DFT results

We ran PBE0-D3(BJ) on the gas-phase reaction RhF3 → RhF2 + F and found that its reactant Rh-F distance to the leaving group is 1.845 Å, its summed Wiberg-Mayer bond order to the departing ligand is 0.76, its reciprocal of the compliance constant of the bond that breaks is 379 N/m, its net Bader charge on the leaving group in the reactant is -0.51 e and its electronic dissociation energy to unrelaxed fragments is 259 kJ/mol.
When the gas-phase reaction RhF2 → RhF + F is calculated with PBE0-D3(BJ), the reactant Rh-F distance to the leaving group is 1.838 Å, the summed Wiberg-Mayer bond order to the departing ligand is 0.71, the reciprocal of the compliance constant of the bond that breaks is 419 N/m, the net Bader charge on the leaving group in the reactant is -0.60 e and the electronic dissociation energy to unrelaxed fragments is 444 kJ/mol.